Compound, Symmetry, Case, Theory, Remark, Surface energy [J/m2]
Ta12BiGd3O36, Cm, (100) facet, DFT-r2SCAN, -, 1.11
In8Co, P-62m, (20-21) facet, DFT-r2SCAN, -, 0.52
Zn7Ca2, R-3m, (10-10) facet, DFT-r2SCAN, -, 0.97
In2Cd3Se6, R3, (11-20) facet, r2SCAN+rVV10, -, 0.46
Ag6SrO4, Pnna, (010) facet, DFT-r2SCAN, -, 0.92
Cu3Pd2Ca, P6/mmm, (0001) facet, DFT-r2SCAN, -, 1.43
post-perovskite MgSiO3, -, (001) facet, DFT-r2SCAN, -, 1.17
spinel Ga2ZnO4, Fd-3m, (100) facet, r2SCAN+U+rVV10, may be polar, 2.11
Sn2Te5, C2/m, (10-1) facet, DFT-r2SCAN, -, 0.19
Ag2GeO3, P2_12_12_1, (001) facet, DFT-r2SCAN, -, 0.84
Hg3SeS2, C2, (11-2) facet, DFT-r2SCAN, -, 0.21
L12 Rh3Sc, -, (211) facet, r2SCAN+rVV10, -, 2.58
Rh6CuIn5, Cmmm, (112) surface, DFT-r2SCAN, -, 1.67
Co6Nb7, R-3m, (10-14) facet, DFT-r2SCAN, -, 2.72
Y3CdO, Pm-3m, (221) surface, r2SCAN+rVV10, -, 1.42
CuAsO4, C2/c, (11-1) surface, DFT-r2SCAN, -, 0.50
V3AsN, Cmcm, (130) surface, DFT-PBEsol, -, 1.29
Ti3Sn7O20, Cmmm, (110) surface, DFT-r2SCAN, -, 1.29
Ga2BaGeS6, P1, (110) facet, DFT-r2SCAN, -, 0.47
ThCr2Si2-type Ir2YSi2, -, (105) facet, DFT-PBEsol, -, 2.01
CdAuSr, Pnma, (112) facet, DFT-r2SCAN, -, 0.69
melilite-type ZnSr2Ge2O7, -, (201) facet, DFT-r2SCAN, -, 0.95
NiV6Si, Pm-3, (210) facet, DFT-r2SCAN, -, 2.57
Ti3Co2, P4/mmm, (110) surface, DFT-r2SCAN, -, 2.14
InPt2Dy, P6_3/mmc, (10-16) facet, DFT-PBEsol, -, 1.41
Rh3HfB, Pm-3m, (211) facet, DFT-PBEsol, -, 2.59
Nb3Si, I-4, (110) facet, DFT-r2SCAN, -, 2.29
Ge3TeSe2, P3m1, (11-20) surface, r2SCAN+rVV10, -, 0.40
GaNi6Si, P4/mmm, (112) facet, DFT-r2SCAN, -, 1.97
BiMg2O6As, Cmcm, (130) facet, DFT-r2SCAN, may be polar, 1.12
LiIrIn2, Fm-3m, "(111) surface, another cut", DFT-r2SCAN, -, 0.92
Ca2GeO4, Pbam, (011) facet, DFT-r2SCAN, -, 0.87